hydroxylated monoclinic HfO$_2$($\bar{1}$11) surface (2.3 terminal OH/nm², 2.3 bridging OH/nm²), surface Hf atom (bonded to 6 O, and to Xe of the adsorbate; 1.9 Å below the adsorbate-free surface's top heavy atom) beside reacted XeF2 (split into Xe (on Hf) and 2 × F (on Hf)), coverage 0.76 per nm² by PBEsol ΔSCF on r2SCAN+rVV10 geometries (remark: its lab check passed, but had no case like this; other products may be lower; less sure for a transition metal in a compound) => Hf 4f7/2 core-level shift with respect to the substrate line 0.07 eV